* Nb<sub>5</sub>B<sub>6</sub>(010)/AlAs(110) contact: r²SCAN+rVV10 with HSE06 band edges (remark: this method failed a lab check: a barrier's change between two metals on one substrate) Schottky barrier height for electrons 0.993 eV, Schottky barrier height for holes 0.987 eV
* LiGeTe<sub>2</sub> (P-1): r2SCAN shear elastic modulus 11 GPa, Young's modulus of elasticity 29 GPa
* ZnTe(110) deposited on RbGeI<sub>3</sub>(110): r²SCAN+rVV10 W<sub>sep</sub> 0.231 J/m2, shortest interatomic distance across the interface 2.94 Å, interface dipole Δ 0.551 eV
* Rb<sub>2</sub>SiAs<sub>2</sub> (Ibam): r2SCAN calculated band-gap energy 1.35 eV
* Fm-3m TaN(100) on Pm-3m NbO(100): r²SCAN+rVV10 W<sub>sep</sub> 4.12 J/m2, shortest interatomic distance across the interface 2.28 Å, contact potential 0.616 eV
* β-Al0.25In0.25Ga1.5O3/β-Al0.5In0.5GaO3 on β-In0.5Ga1.5O3(−201): a dielectric-dependent hybrid with spin–orbit coupling (remark: this method failed a lab check: barrier for holes) valence-band offset (β-Al<sub>0.25</sub>In<sub>0.25</sub>Ga<sub>1.5</sub>O<sub>3</sub> minus β-Al<sub>0.5</sub>In<sub>0.5</sub>GaO<sub>3</sub>) -0.215 eV
* F-43m TiPtSn(110) on P31c Si3N4(10-10): r²SCAN+rVV10 with HSE06 band edges valence-band offset (TiPtSn minus Si<sub>3</sub>N<sub>4</sub>) 1.61 eV, conduction-band offset (TiPtSn minus Si<sub>3</sub>N<sub>4</sub>) -3.32 eV
* CsPbF<sub>3</sub>(100) deposited on RbBr(100): r²SCAN+rVV10 W<sub>sep</sub> 0.389 J/m2, shortest interatomic distance across the interface 2.81 Å, interface dipole Δ -0.886 eV
* wolframite-type scandium tantalate: evGW0 calculated band-gap energy 6.66 eV
* Cs(110) deposited on cubic ZnS(110): r²SCAN+rVV10 (remark: this method failed a lab check: work of separation) W<sub>sep</sub> 0.709 J/m2
* rhombohedral InSe(0001)/MgTe<sub>2</sub>(110) heterointerface: r²SCAN+rVV10 with HSE06 band edges valence-band offset (InSe minus MgTe<sub>2</sub>) -0.353 eV, conduction-band offset (InSe minus MgTe<sub>2</sub>) -0.972 eV
* Rh(001) on Ga2O3(010) (β-gallia structure): r²SCAN+rVV10 with HSE06 band edges Schottky barrier height for electrons 1.25 eV
* CaBa<sub>2</sub>P<sub>2</sub> (P2<sub>1</sub>/c): an estimate of the branch point (r²SCAN+rVV10) branch-point energy E<sub>BP</sub> above the valence-band edge 0.95 eV
* ZrSi/CdSe(10-10) Schottky junction: r2SCAN interfacial energy σ 0.155 J/m2
* Sn(100)/1L-phosphorene junction: r²SCAN+rVV10 with HSE06 band edges (remark: this method failed a lab check: a barrier's change between two contacts, against spectra) Schottky barrier height for electrons 0.499 eV, Schottky barrier height for holes 1.02 eV
* Cu(100) deposited on NdAlO<sub>3</sub>(11-20): r²SCAN+rVV10 shortest interatomic distance across the interface 1.94 Å, interface dipole Δ 0.530 eV